In2Zn2CdO6 (R3m) (+3% biaxial (11-20) strain at constant perpendicular cell length) was studied in GGA-PBEsol (remark: without LO-TO splitting), where its ω_max(Γ) equals 622 1/cm.
BaCaAg2P2 (P-3m1) was studied in HSE, where its calculated Eg (direct) equals 1.065 eV.
Within HSE, FeKO6Cl (P312) is found to have a magnetic moment per atom of 0.2 μB per atom.
CdMgC2N4 (R-3m) (superlattice with 2/2 periodicity) was studied in PET-OMat-S (machine-learned potential), where its κl,avg (300 K) equals 3.695 W m⁻¹ K⁻¹, its basal-plane (⊥ c) lattice thermal conductivity at T = 300 K equals 3.853 W m⁻¹ K⁻¹, its c-axis lattice thermal conductivity at 300 K equals 3.377 W m⁻¹ K⁻¹ and its κl,avg (300 K, no isotope scattering) equals 3.717 W m⁻¹ K⁻¹.